DFT results

At the HSE06@PBE level, the (100) surface of Nb2CO2Se (P21) (16.3 Å film) shows an E<sub>vac</sub> − E<sub>CBM</sub> of 5.4 eV.
At the r2SCAN+D3(BJ) level, a sheet of rhombohedral BiI3 (R-3) (1 layer) shows an E<sub>vac</sub> − E<sub>CBM</sub> of 3.8 eV.
At the HSE06@PBE level, a wurtzite ZnTe(10-10) slab (d<sub>slab</sub> = 11.1 Å) shows an E<sub>vac</sub> − E<sub>CBM</sub> of 3.1 eV. As measured, ZnTe (F-43m) has an electron affinity of 3.5 eV (approximate value).
According to HSE06@PBE, a freestanding sheet of Ga<sub>2</sub>TeSe (P-3m1, no. 164) (3 monolayers) (remark: doubtful) has an E<sub>vac</sub> − E<sub>CBM</sub> of 4.1 eV.
At the SCAN level, a NaSbSeTe(11-20) slab (R3m, no. 160) (d<sub>slab</sub> = 8.4 Å) shows an E<sub>vac</sub> − E<sub>CBM</sub> of 3.5 eV.
At the rev-vdW-DF2 level, the (110) surface of potassium hydride KH (Fm-3m, no. 225) (d<sub>slab</sub> = 4.0 Å) shows an E<sub>vac</sub> − E<sub>CBM</sub> of 1.4 eV.
According to DFT-LDA, a Si<sub>2</sub>CGe(010) slab (Cm, no. 8) (d<sub>slab</sub> = 3.4 Å) has an E<sub>vac</sub> − E<sub>CBM</sub> of 4.2 eV.
At the optB88-vdW level, an Al<sub>2</sub>GaP<sub>2</sub>As(11-20) slab (P3m1, no. 156) (d<sub>slab</sub> = 7.8 Å) shows an E<sub>vac</sub> − E<sub>CBM</sub> of 4.3 eV.
At the PBE+U level, the (010) surface of lithium vanadium oxide Li<sub>2</sub>VO<sub>3</sub> (Cc, no. 9) (d<sub>slab</sub> = 4.2 Å) shows an E<sub>vac</sub> − E<sub>CBM</sub> of 2.4 eV.
At the DFT-LDA level, a freestanding sheet of HfSSe (C2/m, no. 12) (3 monolayers) shows an E<sub>vac</sub> − E<sub>CBM</sub> of 5.4 eV.
At the HSEsol level, a Si(111) slab (15.8 Å slab, dangling bonds saturated with H) shows an E<sub>vac</sub> − E<sub>CBM</sub> of 3.7 eV.
At the DFT (PBE) level, a rock salt NaF(001) slab (d<sub>slab</sub> = 9.0 Å) shows an E<sub>vac</sub> − E<sub>CBM</sub> of 1.0 eV.
According to HSE06 hybrid DFT, a freestanding sheet of Cr<sub>2</sub>Si<sub>2</sub>Te<sub>5</sub>S (remark: doubtful) has an E<sub>vac</sub> − E<sub>CBM</sub> of 4.5 eV.
According to PBE+D3(BJ), a freestanding sheet of BiSbSeTe<sub>2</sub> (C2/m, no. 12) (1-layer-thick film) has an E<sub>vac</sub> − E<sub>CBM</sub> of 4.4 eV.
At the r2SCAN meta-GGA level, a Cd<sub>2</sub>HgSTe<sub>2</sub>(010) slab (Imm2, no. 44) (d<sub>slab</sub> = 6.7 Å) shows an E<sub>vac</sub> − E<sub>CBM</sub> of 4.0 eV.
According to DFT (PBEsol), a rutile-type ZrO<sub>2</sub>(001) slab (d<sub>slab</sub> = 6.5 Å) has an E<sub>vac</sub> − E<sub>CBM</sub> of 2.5 eV. Experimentally, ZrO2 (phase not stated) has an electron affinity of 2.5 eV.